## AsKMgO₃Zn₃ (Amm2)
GGA-PBE results
ρ_calc: 4.069 g/cc
average nearest-neighbor distance ⟨dNN⟩: 2.115 angstrom
length of lattice vector a: 4.252 angstrom
b lattice parameter: 6.426 angstrom
c: 11.42 angstrom
avg. distance from Zn to its 2 NNs: 1.974 angstrom

## CdHg₄Se₃Te₃Zn (Cm)
r²SCAN results
ρ_calc: 7.085 g/cc
average nearest-neighbor distance ⟨dNN⟩: 2.670 angstrom
length of lattice vector a: 16.57 angstrom
b lattice parameter: 4.445 angstrom
c: 10.58 angstrom
conventional unit cell angle β: 105.7 °

## theta-Al2Cu (I4/mcm)
GGA-PBE results
ρ_calc: 4.363 g/cc
average nearest-neighbor distance ⟨dNN⟩: 2.534 angstrom
measured: density = 4.357 g/cm³ (C16)

## NiB (Pnma)
GGA-PBEsol results
ρ_calc: 7.332 g/cc
average nearest-neighbor distance ⟨dNN⟩: 1.947 angstrom
length of lattice vector a: 5.421 angstrom
b lattice parameter: 2.959 angstrom
c: 3.925 angstrom
avg. distance from Ni to its 7 NNs: 2.135 angstrom
measured: NiB (CrB type, Cmcm): density = 7.13 g/cm³

## GePt₆Si₂ (P6̄)
r²SCAN results
ρ_calc: 16.13 g/cc
average nearest-neighbor distance ⟨dNN⟩: 2.458 angstrom
length of lattice vector a: 6.536 angstrom
c: 3.616 angstrom
avg. distance from Si to its 3 NNs: 2.463 angstrom
avg. distance from Ge to its 3 NNs: 2.415 angstrom

## ordered HfTi₀.₅Zr₁.₅N₂ (Cm)
GGA-PBEsol results
ρ_calc: 9.034 g/cc
average nearest-neighbor distance ⟨dNN⟩: 2.164 angstrom
length of lattice vector a: 15.52 angstrom
b lattice parameter: 3.195 angstrom
c: 5.450 angstrom
conventional unit cell angle β: 91.81 °

## AsGa₄NP₂ (Pm)
GGA-PBE results
ρ_calc: 4.725 g/cc
average nearest-neighbor distance ⟨dNN⟩: 2.201 angstrom
length of lattice vector a: 5.279 angstrom
b lattice parameter: 3.772 angstrom
c: 7.585 angstrom
conventional unit cell angle β: 90.06 °

## ordered Ta₀.₂₅Nb₀.₇₅S₂ (P3̄m1)
r2SCAN+D3(BJ) results
ρ_calc: 5.117 g/cc
average nearest-neighbor distance ⟨dNN⟩: 2.465 angstrom
length of lattice vector a: 6.742 angstrom
c: 5.905 angstrom
avg. distance from Ta to its 6 NNs: 2.459 angstrom
avg. distance from Nb to its 6 NNs: 2.475 angstrom

## Mg3Zn2CdTe6 (P31m)
GGA-PBEsol results
ρ_calc: 4.734 g/cc
average nearest-neighbor distance ⟨dNN⟩: 2.696 angstrom
length of lattice vector a: 7.724 angstrom
c: 7.344 angstrom
avg. distance from Zn to its 4 NNs: 2.652 angstrom
avg. distance from Cd to its 4 NNs: 2.836 angstrom

## AlBiGaO₆Y (R3)
GGA-PBEsol results
ρ_calc: 7.410 g/cc
average nearest-neighbor distance ⟨dNN⟩: 1.994 angstrom
length of lattice vector a: 5.381 angstrom
c: 13.15 angstrom
avg. distance from Bi to its 6 NNs: 2.392 angstrom
avg. distance from Y to its 6 NNs: 2.334 angstrom

## AgBrCl₅Cs₂In (I4mm)
GGA-PBEsol results
ρ_calc: 4.309 g/cc
average nearest-neighbor distance ⟨dNN⟩: 2.788 angstrom
length of lattice vector a: 7.363 angstrom
c: 10.60 angstrom
avg. distance from Cl to its 2 NNs: 2.601 angstrom
avg. distance from Br to its 2 NNs: 2.715 angstrom

## Au2MgZnPt8 (Cm)
GGA-PBEsol results
ρ_calc: 18.53 g/cc
average nearest-neighbor distance ⟨dNN⟩: 2.738 angstrom
length of lattice vector a: 9.567 angstrom
b lattice parameter: 9.248 angstrom
c: 4.781 angstrom
conventional unit cell angle β: 120.0 °

## ordered Co₃NiSi₀.₅Ge₁.₅ (Pm)
r²SCAN results
ρ_calc: 8.873 g/cc
average nearest-neighbor distance ⟨dNN⟩: 2.341 angstrom
length of lattice vector a: 4.959 angstrom
b lattice parameter: 3.789 angstrom
c: 7.141 angstrom
conventional unit cell angle β: 90.76 °

## Bi₃O₄ScSe₂ (Amm2)
GGA-PBE results
ρ_calc: 8.126 g/cc
average nearest-neighbor distance ⟨dNN⟩: 2.388 angstrom
length of lattice vector a: 5.464 angstrom
b lattice parameter: 5.462 angstrom
c: 12.24 angstrom
avg. distance from Bi to its 4 NNs: 2.341 angstrom

## ordered Mo₀.₅W₀.₅O₂ (Pc)
GGA-PBEsol results
ρ_calc: 8.698 g/cc
average nearest-neighbor distance ⟨dNN⟩: 1.971 angstrom
length of lattice vector a: 5.548 angstrom
b lattice parameter: 4.874 angstrom
c: 5.634 angstrom
conventional unit cell angle β: 120.5 °

## ordered Ta₀.₅Nb₀.₅SiC₂ (P4̄2m)
GGA-PBEsol results
ρ_calc: 6.413 g/cc
average nearest-neighbor distance ⟨dNN⟩: 1.962 angstrom
avg. distance from Nb to its 4 NNs: 2.077 angstrom
avg. distance from Ta to its 4 NNs: 2.074 angstrom

## CoCs₂F₆Li (R3̄m)
GGA-PBEsol results
ρ_calc: 4.765 g/cc
average nearest-neighbor distance ⟨dNN⟩: 2.178 angstrom
length of lattice vector a: 6.096 angstrom
c: 28.95 angstrom
avg. distance from Li to its 6 NNs: 2.151 angstrom

## ScTe₂VZr₅ (Amm2)
r²SCAN results
ρ_calc: 6.847 g/cc
average nearest-neighbor distance ⟨dNN⟩: 2.844 angstrom
length of lattice vector a: 3.748 angstrom
b lattice parameter: 13.51 angstrom
c: 7.733 angstrom
avg. distance from Zr to its 2 NNs: 2.863 angstrom

## ordered Si₀.₃₇₅Ge₀.₆₂₅ (P4̄3m)
GGA-PBEsol results
ρ_calc: 4.298 g/cc
average nearest-neighbor distance ⟨dNN⟩: 2.408 angstrom
length of lattice vector a: 5.571 angstrom
avg. distance from Ge to its 4 NNs: 2.418 angstrom
avg. distance from Si to its 4 NNs: 2.403 angstrom

## ordered LiZnAs₀.₅P₀.₅ (P4̄m2)
LDA results
ρ_calc: 4.494 g/cc
average nearest-neighbor distance ⟨dNN⟩: 2.452 angstrom
avg. distance from P to its 8 NNs: 2.447 angstrom
avg. distance from As to its 8 NNs: 2.489 angstrom

## BiSSb₃Se₂Te₃ (Cm)
PBE+D3(BJ) results
ρ_calc: 6.550 g/cc
average nearest-neighbor distance ⟨dNN⟩: 2.868 angstrom
length of lattice vector a: 19.75 angstrom
b lattice parameter: 4.160 angstrom
c: 7.149 angstrom
conventional unit cell angle β: 98.08 °

## GaInScZr₃ (P3m1)
GGA-PBE results
ρ_calc: 6.506 g/cc
average nearest-neighbor distance ⟨dNN⟩: 2.894 angstrom
length of lattice vector a: 4.968 angstrom
c: 6.009 angstrom
avg. distance from Sc to its 11 NNs: 3.191 angstrom
avg. distance from Zr to its 11 NNs: 3.122 angstrom

## Mg2Zn2H5F3 (Cm)
GGA-PBE results
ρ_calc: 3.216 g/cc
average nearest-neighbor distance ⟨dNN⟩: 1.842 angstrom
length of lattice vector a: 6.707 angstrom
b lattice parameter: 6.143 angstrom
c: 6.054 angstrom
conventional unit cell angle β: 92.08 °

## AgAu₃InY (R3m)
LDA results
ρ_calc: 13.03 g/cc
average nearest-neighbor distance ⟨dNN⟩: 2.858 angstrom
length of lattice vector a: 5.494 angstrom
c: 13.20 angstrom
avg. distance from Ag to its 6 NNs: 2.712 angstrom
avg. distance from Au to its 6 NNs: 2.735 angstrom

## AgFe₃ (Pm3̄m)
GGA-PBEsol results
ρ_calc: 9.087 g/cc
average nearest-neighbor distance ⟨dNN⟩: 2.611 angstrom
length of lattice vector a: 3.692 angstrom
avg. distance from Ag to its 12 NNs: 2.611 angstrom
avg. distance from Fe to its 12 NNs: 2.611 angstrom

## ordered InGaSb₀.₅As₀.₅Bi (R3m)
GGA-PBEsol results
ρ_calc: 6.439 g/cc
average nearest-neighbor distance ⟨dNN⟩: 2.695 angstrom
length of lattice vector a: 4.504 angstrom
c: 86.64 angstrom
avg. distance from Sb to its 4 NNs: 2.742 angstrom
avg. distance from As to its 4 NNs: 2.644 angstrom

## O₈ScTa₂V (Imm2)
GGA-PBEsol results
ρ_calc: 7.112 g/cc
average nearest-neighbor distance ⟨dNN⟩: 1.975 angstrom
length of lattice vector a: 6.642 angstrom
b lattice parameter: 6.698 angstrom
c: 6.149 angstrom
avg. distance from V to its 6 NNs: 2.015 angstrom

## AlLa₄Lu₂O₁₂Sc (Cm)
GGA-PBE results
ρ_calc: 6.765 g/cc
average nearest-neighbor distance ⟨dNN⟩: 2.126 angstrom
length of lattice vector a: 12.46 angstrom
b lattice parameter: 7.395 angstrom
c: 8.491 angstrom
conventional unit cell angle β: 132.8 °

## Cu2TiCr3S8 (R-3m)
GGA-PBEsol results
ρ_calc: 4.235 g/cc
average nearest-neighbor distance ⟨dNN⟩: 2.262 angstrom
length of lattice vector a: 6.981 angstrom
c: 16.37 angstrom
avg. distance from Ti to its 6 NNs: 2.406 angstrom
avg. distance from Cr to its 6 NNs: 2.361 angstrom

## C₃GeSnZr₃ (R3m)
GGA-PBE results
ρ_calc: 5.802 g/cc
average nearest-neighbor distance ⟨dNN⟩: 2.223 angstrom
length of lattice vector a: 8.030 angstrom
c: 7.704 angstrom
avg. distance from Sn to its 4 NNs: 2.397 angstrom
avg. distance from Zr to its 4 NNs: 2.339 angstrom

## O₆Si₂Sn (C2)
GGA-PBEsol results
ρ_calc: 3.531 g/cc
average nearest-neighbor distance ⟨dNN⟩: 1.662 angstrom
length of lattice vector a: 9.196 angstrom
b lattice parameter: 4.871 angstrom
c: 5.688 angstrom
conventional unit cell angle β: 90.71 °

## ordered RbAl₀.₂₅Ga₀.₇₅O₂ (P4̄m2)
GGA-PBEsol results
ρ_calc: 4.144 g/cc
average nearest-neighbor distance ⟨dNN⟩: 2.183 angstrom
length of lattice vector a: 5.840 angstrom
c: 8.294 angstrom
avg. distance from Al to its 4 NNs: 1.740 angstrom
avg. distance from Ga to its 4 NNs: 1.808 angstrom